Computed values

rev-vdW-DF2 run on HfSnS2Se2 [No. 156], In at the Sn position, substituted fraction x = 1/4 finished: substitution energy = 0.28 eV
MACE-MPA-0 (machine-learned potential) run on SrZn2P2 (strontium zinc phosphide) [No. 164], Au at the Zn position, substituted fraction x = 1/12 finished: substitution energy = 0.62 eV
LDA run on HfZrTi2N4 [P-1], V substituting for Ti, 1 in 8 (remark: doubtful: it includes the strain energy of another functional's geometry) finished: substitution energy = 1.68 eV
PET-OMat-S+D3(BJ) (machine-learned potential) run on YScAl2N4 (yttrium scandium aluminum nitride) [No. 10], Zn at the Al position (site 1 of 2), substituted fraction x = 1/8 finished: substitution energy = 3.19 eV
LDA run on Sn2S3Se [No. 44], N at the S position (site 3 of 3), substituted fraction x = 1/12 (remark: doubtful: it includes the strain energy of another functional's geometry) finished: substitution energy = 2.46 eV
PBEsol run on TiIrO4 (titanium iridium oxide) [No. 65], Cl at the O position (next to 1 Ir and 2 Ti), substituted fraction x = 1/16 finished: substitution energy = 2.05 eV
PET-OMat-S (machine-learned potential) run on HgZnS2 (mercury zinc sulfide) [No. 156], Al at the Hg position (site 2 of 3), substituted fraction x = 1/9 finished: substitution energy = -2.01 eV
PBEsol run on YNbO4 (yttrium niobium oxide) [No. 13], Ca at the Y position, substituted fraction x = 1/4 finished: substitution energy = 4.10 eV
r2SCAN run on Ge2SSe3 [P3m1], P substituting for Se (site 1 of 3), 1 in 12 (remark: doubtful: it includes the strain energy of another functional's geometry) finished: substitution energy = 1.41 eV
PBE run on Cd8Zn3HgS2Se10 [No. 1], As at the Se position (site 4 of 10), substituted fraction x = 1/10 finished: substitution energy = 1.73 eV
r²SCAN+D3(BJ) run on WMo3S8 [Pmm2], Se substituting for S (site 4 of 4), 1 in 16 finished: substitution energy = 0.47 eV
PBEsol run on Ge3Si3N8 [No. 166], Al at the Si position (6-fold site), substituted fraction x = 1/6 finished: substitution energy = 1.06 eV